tetragonal Co<sub>2</sub>B (No. 140) was studied in SevenNet-l3i5 (machine-learned potential), where its ΔE<sub>f</sub> equals -0.28 eV atom⁻¹.

V4Pt3Co (P4/mmm) was studied in PBEsol, where its ΔE<sub>f</sub> equals -0.26 eV atom⁻¹.

monoclinic YSeS (No. 8) was studied in HSE06, where its ΔE<sub>f</sub> equals -1.85 eV atom⁻¹.

Within r2SCAN+rVV10, trigonal ordered Hf<sub>0.8</sub>Ti<sub>0.2</sub>SeTe (No. 156) is found to have a ΔE<sub>f</sub> of -1.21 eV atom⁻¹.

Within optB88-vdW, Ca2In (I4/mmm) (remark: doubtful: it includes the strain energy of another functional's geometry) is found to have a ΔE<sub>f</sub> of -0.37 eV atom⁻¹.

Within LDA, hexagonal Ta<sub>2</sub>SiC (No. 194) (remark: doubtful: it includes the strain energy of another functional's geometry) is found to have a ΔE<sub>f</sub> of -0.62 eV atom⁻¹.

Within HSE06, Fe3Ni (Cmmm) (remark: doubtful: it includes the strain energy of another functional's geometry) is found to have a ΔE<sub>f</sub> of 0.01 eV atom⁻¹.

Nb8Co4SnSb3 (Cm) was studied in PET-OMat-S (machine-learned potential), where its ΔE<sub>f</sub> equals -0.10 eV atom⁻¹.

rhombohedral ordered Ge<sub>1.5</sub>Sn<sub>1.5</sub>C<sub>2</sub> (No. 160) was studied in SevenNet-l3i5 (machine-learned potential) (remark: doubtful: it relaxed to a cell whose proportions differ from the given one's by over 8%), where its ΔE<sub>f</sub> equals 0.93 eV atom⁻¹.

Within RPA@r2SCAN, cubic CO<sub>2</sub> (No. 225) is found to have a ΔE<sub>f</sub> of 2.42 eV atom⁻¹.

orthorhombic Pt<sub>6</sub>GeSi<sub>2</sub> (No. 63) was studied in PBEsol, where its ΔE<sub>f</sub> equals -0.63 eV atom⁻¹.

Within MACE-MPA-0 (machine-learned potential), tetragonal CeReIn<sub>5</sub> (No. 123) is found to have a ΔE<sub>f</sub> of -0.07 eV atom⁻¹.

trigonal AuIn<sub>2</sub>SnBi (No. 156) was studied in SCAN+rVV10, where its ΔE<sub>f</sub> equals -0.09 eV atom⁻¹.

Within HSE06, tetragonal ordered KBr<sub>0.5</sub>I<sub>0.5</sub> (No. 123) is found to have a ΔE<sub>f</sub> of -1.79 eV atom⁻¹.

SrAg2Te2 (C2/c) was studied in MACE-MPA-0 (machine-learned potential), where its ΔE<sub>f</sub> equals -0.71 eV atom⁻¹.

Within HSE06, trigonal VMoP<sub>2</sub> (No. 164) (remark: doubtful: it includes the strain energy of another functional's geometry) is found to have a ΔE<sub>f</sub> of -0.83 eV atom⁻¹.